We ran MVS on a neutral Ga vacancy (5-fold site) in BaIrPtGa2 (space group P4/nmm) (30-atom cell) and found that its mean density of states in a window of roughly ±0.4 eV centred on EF is 0.466 states/eV per atom.
We ran r2SCAN+SOC on a Ba substitutional on Sr (site 2 of 2) in trigonal Sr₃ScTa₂O₉ (space group P3̄m1) (1 in 6) and found that its mean density of states in a window of roughly ±0.4 eV centred on EF is 0.186 states/eV per atom.
We ran hybrid DFT (HSE06) on orthorhombic Sc₇Si₂Te₂ (space group Imm2) and found that its mean density of states in a window of roughly ±0.4 eV centred on EF is 0.617 states/eV per atom.
We ran AM05 on monoclinic Rh₃PtGa₂ (space group P2/m) and found that its mean density of states in a window of roughly ±0.4 eV centred on EF is 0.722 states/eV per atom.
When Mo substituting for Zr in CaZr2Pd9 (space group P4/mmm) (1 in 4) is calculated with DFT-PBEsol, the mean density of states in a window of roughly ±0.4 eV centred on EF is 0.367 states/eV per atom.
We ran DFT (r2SCAN) on a W substitutional on Ta (site 1 of 3) in tetragonal TiTaC₂ (space group P4mm) (1 in 12) and found that its mean density of states in a window of roughly ±0.4 eV centred on EF is 0.273 states/eV per atom.
When SrZn3 (space group C2/m) is calculated with hybrid DFT (HSE06), the mean density of states in a window of roughly ±0.4 eV centred on EF is 0.422 states/eV per atom.
We ran rVV10 on monoclinic Hf₄SSe₆Te (space group Cm) (remark: doubtful: the average over energy may be far from the value at the Fermi level itself, and can even change the other way) and found that its mean density of states in a window of roughly ±0.4 eV centred on EF is 0.121 states/eV per atom.
When a C substitutional on B in tetragonal ZrCo₂BSi (space group I4mm) (1 in 5) is calculated with DFT (r2SCAN) (remark: doubtful: the average over energy may be far from the value at the Fermi level itself, and can even change the other way), the mean density of states in a window of roughly ±0.4 eV centred on EF is 0.467 states/eV per atom.
We ran BEEF-vdW on a Cl substitutional on F (site 2 of 3) in triclinic Pd₂F₅ (space group P1̄) (1 in 20) and found that its mean density of states in a window of roughly ±0.4 eV centred on EF is 0.493 states/eV per atom.
We ran DFT (r2SCAN) on a neutral Cr-on-Sn antisite defect in tetragonal CrPd₆Sn (space group P4/mmm) (32-atom cell) and found that its mean density of states in a window of roughly ±0.4 eV centred on EF is 0.984 states/eV per atom, its spin polarization near EF is 42.10 %, its net spin magnetisation per cell is 16.47 μ_B and its highest spin magnetic moment among all atomic sites is 3.602 μ_B.
When a Ta substitutional on Hf in tetragonal Hf₂Zn (space group I4/mmm) (1 in 18) is calculated with DFT (r2SCAN), the mean density of states in a window of roughly ±0.4 eV centred on EF is 0.641 states/eV per atom.
We ran SG4 on tetragonal Nb₂Si₂BiSb (space group P4mm) and found that its mean density of states in a window of roughly ±0.4 eV centred on EF is 0.281 states/eV per atom.
When Ta3W4 (space group I4/mmm) is calculated with DFT (r2SCAN), the mean density of states in a window of roughly ±0.4 eV centred on EF is 0.590 states/eV per atom.
When cubic MgLa₃O (space group Pm3̄m) is calculated with hybrid DFT (HSE06), the mean density of states in a window of roughly ±0.4 eV centred on EF is 0.702 states/eV per atom.
We ran DFT-PBEsol on an Ag substitutional on Au in tetragonal Mg₂YAu₂ (space group I4/mmm) (1 in 10) and found that its mean density of states in a window of roughly ±0.4 eV centred on EF is 0.532 states/eV per atom.
We ran rVV10 on Te substituting for Sn in α-SnO (space group P4/nmm) (1 in 16) and found that its mean density of states in a window of roughly ±0.4 eV centred on EF is 0.070 states/eV per atom.
When a Se substitutional on S (3-fold site) in rhombohedral LaCr₆S₈ (space group R3̄) (1 in 16) is calculated with hybrid DFT (HSE06), the mean density of states in a window of roughly ±0.4 eV centred on EF is 0.270 states/eV per atom.
We ran DFT (r2SCAN) on a neutral Ta-on-Pt antisite in TaSn2Pt2Se10 (space group P-3m1) (45-atom cell) and found that its mean density of states in a window of roughly ±0.4 eV centred on EF is 0.248 states/eV per atom.
We ran DFT (LDA) on michenerite (PdBiTe) and found that its mean density of states in a window of roughly ±0.4 eV centred on EF is 0.444 states/eV per atom.
When a neutral H interstitial defect in trigonal Sc₇Hf₂ (space group P3̄1m) (27-atom cell) is calculated with DFT (r2SCAN), the mean density of states in a window of roughly ±0.4 eV centred on EF is 1.421 states/eV per atom.
When a neutral As vacancy (site 1 of 2) in tetragonal Ca₈As₅S (space group I4̄) (28-atom cell) is calculated with SOGGA, the mean density of states in a window of roughly ±0.4 eV centred on EF is 0.102 states/eV per atom.
We ran vdW-DF-cx on hexagonal SrNi₂Ge (space group P6₃/mmc) and found that its mean density of states in a window of roughly ±0.4 eV centred on EF is 0.625 states/eV per atom.
We ran rMS-RPBEl on trigonal Y₃RuAl₃Sn₂ (space group P31m) and found that its mean density of states in a window of roughly ±0.4 eV centred on EF is 0.359 states/eV per atom.
When a Cd substitutional on Mg in tetragonal MgNbGa₂ (space group P4/mmm) (1 in 8) is calculated with SOGGA, the mean density of states in a window of roughly ±0.4 eV centred on EF is 0.569 states/eV per atom.
We ran hybrid DFT (HSE06) on a neutral Y vacancy in YZrSb (space group I4/mmm) (30-atom cell) and found that its mean density of states in a window of roughly ±0.4 eV centred on EF is 0.773 states/eV per atom.
When Sc2HfN2 (space group R-3m) is calculated with DFT (r2SCAN), the mean density of states in a window of roughly ±0.4 eV centred on EF is 0.527 states/eV per atom.
When tetragonal Sc₂NbZn (space group P4/mmm) is calculated with r2SCAN+SOC (remark: doubtful: the average over energy may be far from the value at the Fermi level itself, and can even change the other way), the mean density of states in a window of roughly ±0.4 eV centred on EF is 0.835 states/eV per atom.
When a Zr substitutional on Sc (next to 3 C) in rhombohedral Sc₈C₃O (space group R3̄m) (1 in 16) is calculated with hybrid DFT (HSE06), the mean density of states in a window of roughly ±0.4 eV centred on EF is 0.452 states/eV per atom.
When a B substitutional on C in rhombohedral Ti₂GaC (space group R3m) (1 in 7) is calculated with DFT (r2SCAN), the mean density of states in a window of roughly ±0.4 eV centred on EF is 0.410 states/eV per atom.
We ran optB88-vdW on a vanadium substitutional on Pt (next to 3 Pt and 3 Te) in mitrofanovite Pt₃Te₄ (space group R3̄m) (1 in 12) and found that its mean density of states in a window of roughly ±0.4 eV centred on EF is 0.373 states/eV per atom.
When an In substitutional on Ir in pyrochlore Y₂Ir₂O₇ (1 in 8) is calculated with rev-vdW-DF2, the mean density of states in a window of roughly ±0.4 eV centred on EF is 0.437 states/eV per atom.